* bcc Ti: revTPSS (remark: doubtful: the cell is unstable against strain in DFT) single-crystal elastic constant C11 99.06 GPa, single-crystal elastic constant C12 124.6 GPa, single-crystal elastic constant C44 45.81 GPa
* BaMg2PAs (space group P4mm): PET-OMAD-S (machine-learned potential) single-crystal elastic constant C11 78.03 GPa, single-crystal elastic constant C12 11.44 GPa, single-crystal elastic constant C13 29.78 GPa, single-crystal elastic constant C33 54.16 GPa, single-crystal elastic constant C44 -19.48 GPa